Calculated properties

compound; system; method; remark; result
pristine NiSi(010) in the Pnma setting with b as the smallest lattice parameter; I atom (bonded to Si, and to Si of the surface) of intact adsorbed SiI4, 0.89 nm⁻² coverage; r2SCAN on r2SCAN+rVV10 geometries; "the thin slab distorts; the surface is metastable, as it has a lower form; partly dissociated, with a bond stretched by over 18%; at best metastable, as a reacted form is lower"; "I Bader charge (ground state) -0.35 e; Bader charge on I in the core-hole state, including the charge of the hole 0.03 e; adsorbate Bader electron gain in the core-hole state (overstates charge transfer) 0.76"
bare W(110); "I atom (bonded to Si, and to W of the surface; one of 2 alike) of intact adsorbed SiH2I2, coverage 0.88 per nm²"; r2SCAN on r2SCAN+rVV10 geometries; at best metastable, as a reacted form is lower; "I Bader charge (ground state) -0.42 e; Bader charge on I in the core-hole state, including the charge of the hole -0.01 e; adsorbate Bader electron gain in the core-hole state (overstates charge transfer) 0.76"
bare Ir(111) surface; "I atom (bonded to Ti, and to 2 Ir of the surface; one of 2 alike) of intact adsorbed TiI4, 0.98 nm⁻² coverage"; r2SCAN on r2SCAN+rVV10 geometries; "partly dissociated, with a bond stretched by over 18%; at best metastable, as a reacted form is lower"; "I Bader charge (ground state) -0.15 e; Bader charge on I in the core-hole state, including the charge of the hole 0.08 e; adsorbate Bader electron gain in the core-hole state (overstates charge transfer) 0.86; range of initial-state I 3d5/2 core-level shifts among like atoms (max − min) 0.12 eV"